Task: estimate the r2SCAN+U result for orthorhombic sodium manganese dioxide.
Answer: Na-induced volumetric strain with respect to the empty framework 35.7 %, V_avg for 100% Na extraction 3.28 V, average Na binding energy 3.28 eV atom⁻¹, decomposition energy after full sodium extraction (negative if stable) 193 meV per atom and average voltage for full Na extraction 3.28 V